DFT results

crystal & case & theory & electric quadrupole coupling eQV_zz/h of the antimony-121 nucleus [MHz] & atomic spin population (Voronoi partitioning) [electrons] \\
\hline
germanium & Sb–vacancy pair, at the measured lattice, charge 0, spin 1/2, about Cs symmetry, nucleus: Sb with 3 Ge at 2.64 to 2.66 Å, part of the defect, 3.56 Å from the atom with the most spin & r²SCAN on HSE06 geometries & 198 & 0.015 \\